r2SCAN meta-GGA run on ScCuZn11 (space group C2/m) finished: interband ε_2 at 0.5 eV = 84, interband ε_2 at 0.75 eV = 50, interband ε_2 at 1 eV = 43, interband ε_2 at 1.25 eV = 29, interband ε_2 at 1.5 eV = 23, interband ε_2 at 2 eV = 24
r²SCAN+rVV10 run on monoclinic Ba2 In2 Mg1 Sb4 (space group C2/m) finished: interband ε_2 at 0.5 eV = 8.1, interband ε_2 at 0.75 eV = 7.9, interband ε_2 at 1 eV = 8.4, interband ε_2 at 1.25 eV = 7.8, interband ε_2 at 1.5 eV = 6.3, interband ε_2 at 2 eV = 11
r2SCAN meta-GGA run on rhombohedral Cr3 Si2 V3 (space group R32) finished: interband ε_2 at 3 eV = 24, interband ε_2 at 5 eV = 8.9
r2SCAN meta-GGA run on Mg2NiPt (space group Cmmm) finished: interband ε_2 at 0.5 eV = 31, interband ε_2 at 0.75 eV = 36, interband ε_2 at 1 eV = 33, interband ε_2 at 1.25 eV = 26, interband ε_2 at 1.5 eV = 20, interband ε_2 at 2 eV = 16
r2SCAN meta-GGA run on AgGa6Al12 (space group R-3) finished: interband ε_2 at 3 eV = 8.7, interband ε_2 at 5 eV = 1.9
r2SCAN meta-GGA run on tetragonal La9 Mg5 Ni4 (space group P4/mmm) finished: interband ε_2 at 0.5 eV = 94, interband ε_2 at 0.75 eV = 63, interband ε_2 at 1 eV = 35, interband ε_2 at 1.25 eV = 29, interband ε_2 at 1.5 eV = 23, interband ε_2 at 2 eV = 17
r2SCAN meta-GGA run on tetragonal B4 Ru4 Tm1 (space group I4_1/acd) finished: interband ε_2 at 0.5 eV = 35, interband ε_2 at 0.75 eV = 20, interband ε_2 at 1 eV = 30, interband ε_2 at 1.25 eV = 35, interband ε_2 at 1.5 eV = 31, interband ε_2 at 2 eV = 28
r2SCAN meta-GGA run on tetragonal Au2 In2 Mg5 Rh1 (space group P4/mbm) finished: interband ε_2 at 0.5 eV = 142, interband ε_2 at 0.75 eV = 75, interband ε_2 at 1 eV = 47, interband ε_2 at 1.25 eV = 28, interband ε_2 at 1.5 eV = 21, interband ε_2 at 2 eV = 17
r2SCAN meta-GGA run on tetragonal Au2 In1 Tb2 (space group P4/mbm) finished: interband ε_2 at 0.5 eV = 58, interband ε_2 at 0.75 eV = 49, interband ε_2 at 1 eV = 37, interband ε_2 at 1.25 eV = 30, interband ε_2 at 1.5 eV = 26, interband ε_2 at 2 eV = 11
r2SCAN meta-GGA run on ZrRhIrIn (space group I-4m2) finished: interband ε_2 at 3 eV = 18, interband ε_2 at 5 eV = 13
r2SCAN meta-GGA run on orthorhombic Ca1 Cd2 Pt1 (space group Pnma) finished: interband ε_2 at 3 eV = 8.9, interband ε_2 at 5 eV = 4.1
r2SCAN meta-GGA run on rhombohedral Ca4 Ga2 Mg1 Zn1 (space group R-3m) finished: interband ε_2 at 0.5 eV = 96, interband ε_2 at 0.75 eV = 49, interband ε_2 at 1 eV = 20, interband ε_2 at 1.25 eV = 14, interband ε_2 at 1.5 eV = 14, interband ε_2 at 2 eV = 13
r2SCAN meta-GGA run on tetragonal Mo1 Ta1 W6 (space group P4/mmm) finished: interband ε_2 at 0.5 eV = 40, interband ε_2 at 0.75 eV = 25, interband ε_2 at 1 eV = 25, interband ε_2 at 1.25 eV = 29, interband ε_2 at 1.5 eV = 30, interband ε_2 at 2 eV = 25
r²SCAN+rVV10 run on orthorhombic Bi2 Sr2 Zn1 (space group Ibam) finished: interband ε_2 at 3 eV = 16, interband ε_2 at 5 eV = 7.6
r²SCAN+rVV10 run on monoclinic Ba3 Cu2 Sb4 (space group C2/m) finished: interband ε_2 at 0.5 eV = 17, interband ε_2 at 0.75 eV = 25, interband ε_2 at 1 eV = 21, interband ε_2 at 1.25 eV = 19, interband ε_2 at 1.5 eV = 19, interband ε_2 at 2 eV = 12
r²SCAN+rVV10 run on orthorhombic Ag1 Te5 (space group Cmcm) finished: interband ε_2 at 0.5 eV = 165, interband ε_2 at 0.75 eV = 86, interband ε_2 at 1 eV = 45, interband ε_2 at 1.25 eV = 31, interband ε_2 at 1.5 eV = 26, interband ε_2 at 2 eV = 16